Relaxed structures from a DFT study of interstitial Cu at the Se core of the 30° Shockley partial in ZnSe (F-43m)

They can include metastable forms and reference structures, such as a clean host or a free molecule. Learned potentials proposed many of the starting structures, and made any amorphous part.

The defect in the dipole's cell (CuSe288Zn288, charge +2, net moment 1 μB), relaxed in r2SCAN:
577
Lattice="21.4935 -19.6491 0.9503 20.2659 19.6491 -1.1305 0 0 16.0278" pbc="T T T"
Se 11.006 9.383 -0.528
Zn 27.235 10.233 -0.531
Se 27.228 12.667 -0.496
Se 15.699 6.121 -0.37
Se 22.663 6.124 -0.35
Zn 24.956 6.961 -0.415
Se 17.988 9.387 -0.376
Se 24.934 9.401 -0.435
Zn 13.332 10.19 -0.434
Zn 20.301 10.205 -0.377
Se 13.353 12.662 -0.433
Se 20.305 12.66 -0.356
Zn 15.683 13.465 -0.363
Zn 22.617 13.485 -0.392
Zn 22.724 3.679 -0.268
Zn 18.014 6.932 -0.341
Se 22.646 15.939 -0.322
Zn 18.066 16.761 -0.271
Se 25.241 -0.43 -0.072
Zn 13.709 0.404 -0.081
Zn 20.595 0.404 -0.097
Zn 27.486 0.459 -0.095
Se 11.434 -0.449 0.001
Zn 25.423 -2.887 0.12
Se 30.201 -3.63 0.232
Zn 11.53 -2.894 0.245
Se 13.911 -6.962 0.311
Se 27.864 -6.955 0.253
Zn 30.183 -6.131 0.327
Zn 9.28 -6.194 0.501
Se 9.253 -3.756 0.529
Zn 32.553 -2.915 0.574
Cu 8.072 -0.533 0.602
Se 37.227 -3.719 0.66
Zn 4.691 -2.88 0.745
Se 39.689 -0.426 0.809
Se 4.786 -0.416 0.886
Se 32.77 -0.42 0.854
Zn 2.506 0.435 0.948
Zn 37.409 0.417 0.856
Se 37.584 2.865 1.056
Zn 5.116 3.686 1.209
Zn 33.084 3.789 1.199
Se 33.069 6.205 1.263
Zn 30.74 0.664 1.402
Se 30.755 3.029 1.45
Zn 7.517 6.91 1.418
Se 9.929 2.816 1.51
Zn 28.413 7.019 1.453
Se 28.408 9.446 1.461
Zn 26.068 13.472 1.522
Zn 12.259 3.651 1.628
Se 12.197 6.113 1.555
Se 26.132 6.153 1.585
Zn 14.519 6.927 1.622
Se 14.504 9.389 1.579
Se 21.465 9.392 1.624
Zn 16.825 10.199 1.625
Zn 23.77 10.214 1.576
Se 16.839 12.659 1.641
Se 23.762 12.659 1.601
Se 16.965 2.858 1.732
Se 23.897 2.852 1.744
Zn 19.267 3.675 1.75
Zn 26.16 3.718 1.661
Se 19.192 6.125 1.668
Zn 21.496 6.944 1.653
Zn 19.159 13.479 1.654
Se 19.205 15.937 1.724
Zn 21.524 16.777 1.699
Se 14.878 -0.419 1.929
Se 21.773 -0.422 1.923
Se 28.705 -0.412 1.934
Zn 10.242 0.412 1.949
Zn 17.162 0.413 1.902
Zn 24.057 0.409 1.912
Se 24.258 -16.769 2.115
Zn 19.64 -15.942 2.134
Se 19.62 -3.681 2.08
Se 26.635 -3.679 2.145
Zn 14.985 -2.867 2.117
Zn 21.925 -2.873 2.077
Se 19.703 -13.492 2.207
Se 26.664 -13.505 2.239
Zn 22.024 -12.67 2.194
Se 22.042 -10.215 2.21
Zn 17.416 -9.391 2.24
Zn 24.363 -9.409 2.232
Se 17.38 -6.945 2.211
Se 24.353 -6.947 2.191
Zn 26.673 -6.153 2.238
Zn 19.69 -6.133 2.17
Se 12.696 -3.708 2.242
Zn 28.958 -2.898 2.191
Zn 15.124 -12.643 2.286
Se 29.021 -10.261 2.328
Se 15.103 -10.208 2.315
Zn 12.745 -6.15 2.316
Zn 31.338 -9.434 2.41
Se 31.352 -6.95 2.352
Zn 10.458 -9.402 2.463
Se 10.441 -6.969 2.496
Zn 33.688 -6.176 2.516
Se 33.733 -3.697 2.58
Zn 8.104 -2.957 2.57
Se 5.799 -3.736 2.728
Zn 36.086 -2.9 2.668
Se 36.239 -0.434 2.848
Zn 40.852 0.422 2.823
Se 8.136 -0.534 2.868
Zn 5.922 0.462 2.912
Zn 33.993 0.46 2.879
Se 1.379 -0.413 2.955
Zn 36.479 3.717 3.073
Se 6.293 2.876 3.221
Se 34.155 2.886 3.18
Zn 31.912 7.016 3.281
Se 8.68 6.078 3.441
Se 29.592 6.229 3.443
Zn 8.687 3.593 3.458
Zn 29.555 3.82 3.468
Zn 11.003 6.915 3.538
Se 11.008 9.391 3.479
Zn 27.239 10.246 3.477
Se 27.235 12.681 3.511
Se 15.706 6.129 3.636
Zn 24.96 6.969 3.593
Se 17.994 9.394 3.631
Se 24.939 9.41 3.573
Zn 13.334 10.196 3.574
Zn 20.308 10.212 3.631
Se 13.356 12.667 3.575
Zn 15.686 13.469 3.645
Zn 22.625 13.493 3.617
Se 13.473 2.854 3.661
Se 27.334 2.885 3.669
Zn 15.784 3.676 3.72
Zn 22.731 3.685 3.741
Se 22.668 6.131 3.659
Zn 18.021 6.939 3.666
Se 20.313 12.666 3.651
Se 22.66 15.946 3.688
Zn 18.072 16.764 3.738
Se 20.443 2.855 3.766
Se 11.485 -0.455 3.926
Se 18.321 -0.414 3.923
Se 25.239 -0.428 3.935
Zn 13.743 0.416 3.928
Zn 20.61 0.408 3.917
Zn 27.485 0.46 3.911
Se 20.774 -16.775 4.13
Zn 23.102 -15.942 4.119
Se 16.151 -3.684 4.124
Se 23.113 -3.685 4.096
Zn 18.45 -2.863 4.075
Zn 25.424 -2.886 4.127
Se 23.174 -13.488 4.195
Zn 18.567 -12.664 4.219
Zn 25.502 -12.678 4.234
Se 18.567 -10.215 4.24
Se 25.529 -10.216 4.242
Zn 20.884 -9.401 4.215
Se 20.859 -6.946 4.179
Zn 16.216 -6.131 4.215
Zn 23.173 -6.144 4.186
Se 30.201 -3.625 4.239
Se 16.248 -13.489 4.278
Zn 13.943 -9.395 4.326
Zn 27.857 -9.418 4.311
Se 13.913 -6.957 4.31
Se 27.863 -6.942 4.258
Zn 30.184 -6.126 4.335
Zn 11.538 -2.896 4.251
Se 11.629 -10.206 4.447
Zn 9.283 -6.165 4.522
Se 9.261 -3.732 4.568
Zn 32.553 -2.913 4.581
Se 37.232 -3.715 4.668
Zn 4.705 -2.864 4.758
Se 39.701 -0.424 4.821
Se 4.805 -0.405 4.91
Se 32.768 -0.418 4.86
Zn 37.418 0.418 4.865
Zn 2.527 0.437 4.972
Se 37.588 2.866 5.064
Zn 5.103 3.702 5.209
Zn 33.084 3.789 5.204
Se 33.07 6.205 5.265
Zn 30.738 0.664 5.407
Zn 7.503 6.943 5.408
Se 9.925 2.818 5.496
Se 30.755 3.03 5.455
Zn 28.413 7.02 5.46
Se 28.409 9.446 5.467
Zn 26.085 13.5 5.529
Zn 12.244 3.658 5.62
Se 12.198 6.12 5.558
Se 26.133 6.154 5.592
Zn 14.52 6.929 5.627
Se 14.506 9.392 5.585
Se 21.47 9.399 5.632
Zn 16.827 10.201 5.632
Zn 23.776 10.226 5.583
Se 16.843 12.662 5.648
Se 23.777 12.674 5.609
Se 16.967 2.86 5.742
Zn 26.162 3.719 5.668
Se 19.193 6.128 5.677
Zn 21.498 6.949 5.661
Zn 19.163 13.482 5.66
Se 19.213 15.94 5.732
Zn 21.534 16.779 5.707
Zn 10.29 0.382 5.837
Se 23.899 2.853 5.753
Zn 19.269 3.678 5.758
Se 14.88 -0.417 5.948
Se 21.777 -0.422 5.938
Se 28.703 -0.412 5.94
Zn 17.162 0.413 5.915
Zn 24.06 0.409 5.922
Se 24.254 -16.763 6.119
Zn 19.645 -15.943 6.144
Se 19.621 -3.681 6.089
Zn 14.989 -2.866 6.125
Zn 21.926 -2.873 6.086
Se 19.706 -13.493 6.216
Se 26.659 -13.491 6.243
Zn 22.028 -12.672 6.205
Se 22.044 -10.216 6.219
Zn 17.416 -9.39 6.247
Zn 24.365 -9.411 6.244
Se 17.38 -6.944 6.218
Se 24.354 -6.949 6.2
Zn 19.69 -6.132 6.178
Se 12.706 -3.712 6.246
Se 26.635 -3.679 6.154
Zn 28.957 -2.898 6.199
Zn 15.124 -12.641 6.292
Se 15.102 -10.205 6.32
Se 29.017 -10.237 6.33
Zn 26.673 -6.154 6.251
Zn 12.753 -6.149 6.32
Zn 31.341 -9.429 6.418
Se 31.353 -6.945 6.36
Zn 10.462 -9.412 6.465
Se 10.452 -6.983 6.494
Zn 33.689 -6.174 6.524
Se 33.733 -3.695 6.587
Zn 8.145 -2.869 6.611
Se 5.84 -3.703 6.734
Zn 36.086 -2.9 6.674
Se 8.206 -0.436 6.832
Zn 40.867 0.422 6.837
Se 36.236 -0.433 6.851
Zn 5.97 0.473 6.904
Zn 33.99 0.461 6.884
Se 1.399 -0.412 6.975
Zn 36.479 3.719 7.079
Se 6.284 2.896 7.215
Se 34.155 2.887 7.187
Zn 31.914 7.009 7.286
Zn 8.663 3.67 7.415
Se 8.669 6.128 7.427
Se 29.592 6.226 7.449
Zn 29.555 3.818 7.475
Zn 11.006 6.915 7.545
Se 11.01 9.392 7.486
Zn 27.237 10.241 7.483
Se 27.233 12.677 7.517
Se 15.698 6.126 7.644
Zn 24.958 6.967 7.6
Se 17.991 9.392 7.639
Se 24.937 9.407 7.579
Zn 13.335 10.194 7.582
Zn 20.305 10.211 7.637
Se 13.355 12.665 7.582
Zn 22.628 13.494 7.622
Se 13.46 2.854 7.654
Se 27.334 2.883 7.676
Zn 15.773 3.674 7.724
Zn 22.728 3.683 7.749
Se 22.666 6.128 7.666
Zn 18.014 6.937 7.673
Se 20.314 12.666 7.658
Zn 15.685 13.467 7.652
Se 22.672 15.948 7.695
Zn 18.069 16.761 7.742
Se 20.439 2.852 7.775
Se 11.482 -0.464 7.91
Se 18.312 -0.416 7.939
Se 25.241 -0.43 7.944
Zn 13.725 0.427 7.94
Zn 20.603 0.406 7.928
Zn 27.486 0.458 7.919
Se 20.781 -16.775 8.14
Zn 23.111 -15.945 8.133
Se 16.15 -3.685 8.134
Se 23.113 -3.687 8.104
Zn 18.447 -2.865 8.085
Zn 25.424 -2.888 8.136
Se 23.179 -13.491 8.207
Zn 18.566 -12.663 8.225
Se 18.566 -10.215 8.247
Zn 20.883 -9.401 8.221
Se 20.858 -6.947 8.186
Zn 16.215 -6.131 8.222
Zn 23.173 -6.145 8.195
Se 30.201 -3.627 8.247
Se 16.247 -13.488 8.284
Zn 25.51 -12.686 8.253
Se 25.532 -10.223 8.255
Zn 13.943 -9.394 8.333
Zn 27.86 -9.427 8.331
Se 13.912 -6.957 8.319
Se 27.863 -6.948 8.27
Zn 30.184 -6.128 8.344
Zn 11.548 -2.886 8.256
Se 11.632 -10.215 8.45
Zn 9.288 -6.195 8.512
Se 9.284 -3.767 8.555
Zn 32.552 -2.914 8.588
Se 37.23 -3.718 8.674
Zn 4.721 -2.862 8.758
Se 39.689 -0.426 8.818
Se 4.867 -0.407 8.921
Se 32.769 -0.419 8.867
Zn 9.441 0.362 8.943
Zn 37.409 0.419 8.868
Zn 2.569 0.429 8.989
Se 37.587 2.866 9.071
Zn 5.125 3.678 9.233
Zn 33.083 3.789 9.212
Se 33.068 6.204 9.275
Zn 30.739 0.663 9.415
Se 9.823 2.781 9.409
Zn 7.52 6.906 9.446
Se 30.755 3.029 9.462
Zn 28.411 7.013 9.465
Se 28.407 9.437 9.471
Zn 26.076 13.479 9.537
Zn 12.185 3.576 9.608
Se 12.168 6.063 9.561
Se 26.13 6.149 9.598
Zn 14.489 6.898 9.634
Se 14.493 9.368 9.592
Se 21.463 9.39 9.638
Zn 16.814 10.186 9.639
Zn 23.769 10.215 9.589
Se 23.767 12.661 9.616
Se 16.951 2.852 9.747
Zn 26.16 3.714 9.675
Se 19.185 6.12 9.682
Zn 21.49 6.941 9.667
Se 16.835 12.65 9.654
Zn 19.155 13.473 9.665
Se 19.204 15.932 9.736
Zn 21.524 16.771 9.708
Se 23.897 2.85 9.76
Zn 19.256 3.67 9.765
Se 21.775 -0.425 9.945
Se 28.704 -0.413 9.948
Zn 17.135 0.406 9.927
Zn 24.058 0.406 9.93
Se 14.846 -0.426 9.958
Se 24.268 -16.771 10.133
Zn 19.644 -15.943 10.15
Se 19.62 -3.684 10.098
Zn 14.974 -2.876 10.13
Zn 21.925 -2.876 10.093
Se 19.704 -13.493 10.222
Zn 22.026 -12.672 10.211
Se 22.042 -10.217 10.226
Se 24.353 -6.95 10.208
Se 17.378 -6.945 10.227
Zn 19.688 -6.135 10.185
Se 26.635 -3.681 10.162
Zn 28.957 -2.899 10.207
Se 26.669 -13.512 10.262
Zn 15.122 -12.641 10.299
Se 29.021 -10.263 10.348
Se 15.1 -10.206 10.328
Zn 17.414 -9.391 10.254
Zn 24.364 -9.413 10.252
Zn 26.673 -6.155 10.259
Zn 12.746 -6.145 10.328
Se 12.691 -3.71 10.268
Zn 31.338 -9.436 10.427
Se 31.351 -6.952 10.367
Zn 10.463 -9.43 10.467
Se 10.453 -7.004 10.492
Zn 33.686 -6.178 10.531
Se 33.731 -3.698 10.594
Zn 8.144 -2.961 10.578
Se 5.823 -3.728 10.745
Zn 36.084 -2.901 10.68
Se 8.266 -0.557 10.794
Zn 40.847 0.424 10.829
Se 36.235 -0.434 10.857
Zn 33.989 0.461 10.892
Se 1.373 -0.418 10.954
Zn 6.022 0.391 10.979
Zn 36.477 3.718 11.086
Se 6.291 2.83 11.244
Se 34.153 2.887 11.195
Zn 31.912 7.009 11.296
Zn 8.678 3.52 11.443
Zn 29.554 3.816 11.482
Se 8.684 6.026 11.452
Se 29.591 6.224 11.456
Zn 10.997 6.89 11.547
Se 11.004 9.371 11.491
Zn 27.229 10.22 11.488
Se 27.221 12.651 11.524
Se 15.683 6.104 11.647
Zn 24.953 6.956 11.606
Se 17.982 9.378 11.645
Se 24.928 9.395 11.586
Zn 13.328 10.184 11.586
Zn 20.296 10.2 11.643
Se 13.351 12.657 11.587
Zn 22.615 13.48 11.628
Se 13.412 2.82 11.657
Se 27.333 2.882 11.683
Zn 15.732 3.645 11.723
Se 22.66 6.121 11.672
Zn 18 6.921 11.677
Se 20.302 12.654 11.664
Zn 15.681 13.462 11.657
Se 22.647 15.933 11.698
Zn 18.065 16.76 11.747
Se 20.433 2.847 11.78
Zn 22.723 3.677 11.755
Se 18.304 -0.421 11.94
Zn 13.59 0.37 11.905
Zn 20.597 0.402 11.932
Zn 27.486 0.457 11.926
Se 11.329 -0.523 11.985
Se 25.241 -0.431 11.95
Se 20.778 -16.776 12.145
Zn 23.11 -15.946 12.137
Se 16.143 -3.687 12.142
Se 23.113 -3.688 12.111
Zn 18.442 -2.87 12.091
Zn 25.424 -2.889 12.143
Se 23.178 -13.492 12.211
Zn 18.564 -12.664 12.232
Zn 20.881 -9.402 12.228
Se 20.857 -6.949 12.193
Zn 16.21 -6.133 12.231
Zn 23.172 -6.146 12.201
Se 16.246 -13.489 12.291
Zn 25.509 -12.69 12.258
Se 18.565 -10.216 12.253
Se 25.532 -10.226 12.262
Zn 13.939 -9.396 12.34
Zn 27.861 -9.432 12.337
Se 13.907 -6.958 12.327
Se 27.863 -6.953 12.277
Se 30.201 -3.63 12.254
Zn 11.534 -2.899 12.301
Zn 30.183 -6.131 12.351
Se 11.627 -10.214 12.463
Zn 9.281 -6.248 12.512
Se 9.277 -3.834 12.544
Zn 32.552 -2.915 12.595
Se 37.226 -3.721 12.679
Zn 4.692 -2.882 12.767
Se 39.689 -0.427 12.823
Se 4.766 -0.425 12.908
Se 32.768 -0.42 12.874
Zn 37.409 0.417 12.874
Zn 2.5 0.437 12.968
Se 37.585 2.865 13.077
Zn 5.121 3.671 13.237
Zn 33.082 3.789 13.22
Se 33.067 6.205 13.284
Zn 30.739 0.663 13.423
Zn 7.525 6.888 13.434
Se 9.922 2.776 13.521
Se 30.754 3.029 13.47
Zn 28.411 7.011 13.474
Se 28.405 9.435 13.481
Zn 26.061 13.456 13.542
Zn 12.232 3.64 13.642
Se 12.191 6.103 13.573
Se 26.129 6.147 13.606
Zn 14.512 6.917 13.641
Se 14.499 9.381 13.599
Se 21.457 9.383 13.645
Zn 16.82 10.192 13.645
Zn 23.763 10.204 13.597
Se 23.753 12.649 13.622
Se 16.941 2.849 13.746
Zn 26.159 3.713 13.682
Se 19.18 6.115 13.687
Zn 21.486 6.935 13.673
Se 16.835 12.653 13.661
Zn 19.154 13.474 13.673
Se 19.199 15.932 13.743
Zn 21.517 16.771 13.714
Se 23.896 2.849 13.766
Zn 19.248 3.665 13.767
Se 14.815 -0.425 13.93
Se 21.774 -0.426 13.948
Zn 17.114 0.404 13.914
Zn 24.058 0.406 13.935
Se 28.704 -0.413 13.955
Zn 10.31 0.36 13.964
Se 24.258 -16.77 14.14
Se 19.619 -3.685 14.103
Zn 14.975 -2.868 14.139
Zn 21.924 -2.876 14.099
Zn 19.642 -15.943 14.156
Se 19.703 -13.493 14.228
Zn 22.025 -12.673 14.216
Se 22.041 -10.217 14.232
Se 24.353 -6.95 14.214
Se 17.378 -6.946 14.233
Zn 19.687 -6.135 14.192
Se 26.636 -3.682 14.168
Zn 28.957 -2.9 14.213
Se 26.669 -13.519 14.263
Zn 15.121 -12.642 14.306
Se 29.023 -10.277 14.348
Se 15.099 -10.207 14.335
Zn 17.413 -9.392 14.261
Zn 24.363 -9.412 14.256
Zn 12.743 -6.168 14.342
Zn 26.673 -6.156 14.264
Se 12.697 -3.729 14.285
Zn 31.338 -9.443 14.43
Se 31.351 -6.958 14.373
Se 8.092 -0.586 14.363
Zn 10.459 -9.428 14.485
Se 10.444 -6.999 14.515
Zn 33.686 -6.181 14.536
Zn 8.106 -3.012 14.534
Se 33.731 -3.7 14.6
Se 5.792 -3.754 14.749
Zn 36.084 -2.903 14.687
Zn 40.841 0.422 14.84
Se 36.236 -0.435 14.865
Zn 5.933 0.44 14.916
Zn 33.99 0.46 14.899
Se 1.363 -0.418 14.965
Zn 36.477 3.717 15.092
Se 6.303 2.85 15.25
Se 34.153 2.886 15.201
Zn 31.911 7.013 15.306
Zn 8.697 3.574 15.466
Zn 29.555 3.818 15.49
Se 8.684 6.059 15.465
Se 29.591 6.226 15.465
Zn 11.004 6.905 15.559
Se 13.457 2.845 15.679
Se 27.333 2.883 15.691
Zn 15.769 3.667 15.739
Se 20.434 2.85 15.782
Se 18.301 -0.417 15.93
Zn 23.104 -15.943 16.144
Se 16.146 -3.686 16.145
Se 23.113 -3.686 16.117
Zn 18.444 -2.865 16.095
Se 20.773 -16.776 16.152
Se 23.176 -13.49 16.217
Zn 18.564 -12.664 16.238
Zn 20.881 -9.401 16.234
Se 20.858 -6.948 16.199
Zn 16.213 -6.133 16.236
Zn 23.172 -6.144 16.207
Se 16.246 -13.489 16.298
Zn 25.508 -12.688 16.258
Se 18.565 -10.216 16.26
Se 25.531 -10.224 16.264
Zn 27.862 -9.435 16.336
Zn 13.942 -9.4 16.35
Se 11.627 -10.21 16.477
